SbI3 (P-31m) by r²SCAN+rVV10 => shear modulus (Hill average) 6.85 GPa, Young's modulus (Hill average) 17.34 GPa, elastic constant C11 29.63 GPa, elastic constant C12 8.81 GPa, elastic constant C13 4.74 GPa